First-principles data

1. α-Al<sub>2</sub>O<sub>3</sub>(0001), hydroxylated, 15.3 bridging OH groups/nm², reaction O-AlMe2* + N2O → O-AlMe(OMe)* + N2 (oxidant's insertion; following O-H* + AlMe3 → O-AlMe2* + CH4; the grafted Al is bonded to one O and one OH of the surface), surface supercell of 1.37 nm²: r2SCAN+rVV10 net Bader charge of the reacting Al atom at the saddle point 2.52 e, net Bader charge of the reacting C atom at the saddle point -0.37 e, net Bader charge of the reacting N atom at the saddle point 0.06 e, net Bader charge of the reacting O atom at the saddle point -0.61 e
2. α-cristobalite SiO2(101) with 4.9 single silanols per nm², reaction O-AlMeCl* + H2 → O-AlHCl* + CH4 (co-reactant's ligand exchange; following O-H* + AlMe2Cl → O-AlMeCl* + CH4; the grafted Al is bonded to one O and one OH of the surface), 1.63 nm² cell: r2SCAN+rVV10 (remark: charges from the smooth valence density) q<sub>Bader</sub>(reacting Al) at the TS 2.45 e, q<sub>Bader</sub>(reacting C) at the TS -0.48 e